Calculations on CaSb2Co2O7 [#5] with PBE+U yield a unit-cell parameter a of 9.507 Å, a lattice parameter b of 5.336 Å, a unit-cell edge length c of 8.332 Å and an angle between the a and c axes of the conventional cell of 111.8 deg. With PBEsol, we obtain for ordered Na0.5Li0.5CrF4 [#71] (+2.4% biaxial strain in the (100) plane) a unit-cell parameter a of 6.009 Å, a lattice parameter b of 6.720 Å, a unit-cell edge length c of 7.320 Å, a crystal density of 3.212 g cm⁻³, a mean NN distance of 1.941 Å and a shortest Cr nearest-neighbour distance of 1.880 Å. With PBE+U, we obtain for PbGd2BaO5 [#127] a unit-cell parameter a of 6.823 Å and a unit-cell edge length c of 6.507 Å. Calculations on B4As3Sb [#8] with PBEsol yield a unit-cell parameter a of 11.47 Å, a lattice parameter b of 3.459 Å, a unit-cell edge length c of 6.001 Å, a crystal density of 5.519 g cm⁻³, a mean NN distance of 2.084 Å and an angle between the a and c axes of the conventional cell of 99.98 deg.